Crystal & Space group & Functional & Cost of the X-point pattern of alternating chains with the HSE06 hybrid functional [eV/Å²] & Along-chain alternation penalty (X, HSE06) [eV/Å²] & HSE06 force constant of the softest tilt mode [eV/Å² for each anion that moves] \\
\hline
rhombohedral cesium tribromogermanate & R3m & DFT-HSE06 & 0.25 & 6.6 & 0.15 \\